Simulation summary

HSE06-D3(BJ)//r2SCAN+rVV10 gives the reaction O-H* + Mn(EtCp)2 → O-Mn(EtCp)* + EtCpH (Mn(EtCp)2 = bis(ethylcyclopentadienyl)manganese) on a-SiO2 (4.1 OH/nm²) (1.45 nm² surface unit cell) (remark: not checked against measurements; one patch of a glass that a learned potential made; the slab has a lower form) a product desorption energy of 1.31 eV. rev-vdW-DF2//r2SCAN+rVV10 predicts that the reaction Mo(C6H6)2 → Mo(C6H6)* + C6H6 on wurtzite CoO(0001) with 5.7 bridging OH per nm² (a model of cobalt's native oxide) (1.40 nm² cell) (remark: not checked against measurements; this method nearly closes the oxide's gap) has a product desorption energy of -0.09 eV. HSE06-D3(BJ)//r2SCAN+rVV10 predicts that the reaction N-H* + MoCl5 → N-MoCl4* + HCl on NH2/H-terminated Si(100)-(2×1) (one of each per dimer, all NH2 on the same side of the dimer row) (1.18 nm² surface unit cell) (remark: not checked against measurements; its electronic state is in doubt; other bonds change too; the adsorbed by-product has given its proton to another atom) has a product desorption energy of 1.54 eV. RPBE//r2SCAN+rVV10 predicts that the reaction C5H4N* + H2 → pyridine + H* at a full inhibitor layer of pyridine (bound by pyridine → C5H4N* + ½ H2; 4.2 per nm²) on Pt(111) (clean surface) (1.67 nm² surface unit cell) (remark: r2SCAN+rVV10 missed its lab check on layers' densities and losses) has a product desorption energy of -0.63 eV.